Simulation summary

LAK with a full core hole on r2SCAN geometries gives an O atom (neighbours Ga at 1.83 Å (which has 4 O), Zn at 2.00 Å (4 O), In at 2.05 Å (4 O)) in amorphous-phase InGaZnO$_{4}$ (1 eV broadening applied, energies calibrated with the experimental ZnO peak, for defect-free quenched realization 7 after reorganising to a lower-energy structure) (remark: not checked against measurements; a learned potential made the glass) an oxygen K-edge photoabsorption cross section at peak 1 of 3 of 0.95 Mb, an oxygen K-edge photoabsorption cross section at peak 2 of 3 of 0.99 Mb and an oxygen K-edge X-ray absorption cross section at peak 3 of 3 of 0.39 Mb.